Simulation summary

[r²SCAN] V_O defect in the vicinity of the interface between HfO2 and the Ga-terminated (001) surface of GaAs, 5.7 Å into the amorphous HfO2 from interface 2, the lower cation-terminated (001) face of GaAs against HfO2, at a site bonded to 3 Hf (remark: one site in one model; one charge is only metastable; includes a wider rearrangement of the stack; the defect moves or rebonds away from this site; not converged with the cell's size; a lower structure may be missing; the same calculation in HSE06 missed its lab check): Et − Ev (+2/+1), GaAs = 2.01 eV
[HISS] arsenic dangling bond with two Ga neighbours and one Al neighbour plus an added H atom, near an Al2O3/GaAs(001) (As-terminated) interface, in GaAs, 1.0 Å from the lower As-terminated GaAs(001)/Al2O3 interface (no. 2) (remark: one site in one model; a metastable level in HSE06; a lower structure may be missing; a nearby site is lower; a lower state of another sort isn't counted; the same calculation in HSE06 missed its lab check): Et − Ev (+2/+1), GaAs = 0.88 eV